At the DD-r²SCANH level, a substitutional zinc impurity at the bismuth site in Bi2Ge3O9 (P63/m, #176) (1 out of 4) (remark: doubtful) shows a total magnetic moment per cell of 1 Bohr magnetons. At the PET-OMat-S (machine-learned potential) level, a substitutional gold impurity at the silver site in LaAg4Zn (F-43m, #216) (1 out of 16) shows a substitution energy of -0.54 eV. According to HSE06, a substitutional manganese impurity at the gallium site (site 1 of 2) in hexagonal Ga2S3 (P61, #169) (1 out of 12) has a substitution energy of 0.47 eV. At the LDA level, Cd4SeS2Te (Cm, #8) shows an atomic volume of 27.3 Å3/atom. According to HSE06, Sc3Pt2Ga3(10-10) surface (P-62m, #189) (t_film = 18.3 Å) (remark: doubtful: it includes the strain energy of another functional's geometry) has a surface energy σ of 1.68 J m⁻². At the r²SCAN+D3(BJ) level, a nanosheet of NbPdTe2 (P21/c, #14) (number of layers: 2) shows a cleavage energy Ecl of 0.51 J m⁻². At the SOGGA level, Ti2TaNi(110) surface (P4/mmm, #123) (t_film = 8.4 Å) shows a WF of 4.26 eV. At the r²SCAN+D3(BJ)+SOC level, the (100) surface of BaCaSb (P4/nmm) (12.3 Å film) shows a WF of 2.67 eV. At the HISS level, Cr substituting for Pd in PdTe2 (P-3m1) (1 in 9) shows a D(E) averaged from about 0.4 eV below to about 0.4 eV above EF of 0.312 states/eV per atom, a spin polarization around the Fermi energy of 5.24 %, a total magnetic moment per cell of 3.121 Bohr magnetons and a largest on-site spin moment of 3.486 Bohr magnetons. According to SCAN+rVV10, a substitutional antimony impurity at the tin site in MgRuIrSn (F-43m, #216) (25% Sb doping) has a D(E) averaged from about 0.4 eV below to about 0.4 eV above EF of 0.253 states/eV per atom. According to HSEsol, CsFeF4 (P4/nmm, #129) (remark: not the ground state) has a computed widest DOS gap near the Fermi level EF of 3.571 eV, a computed energy separation between the highest filled and lowest empty states of 3.571 eV and a largest on-site spin moment of 4.369 Bohr magnetons. At the r²SCAN level, a neutral copper interstitial in Zn2Cr3AlSe8 (R-3m, #166) (28-atom supercell) shows a maximum host-atom displacement Δr_max of 0.311 Å.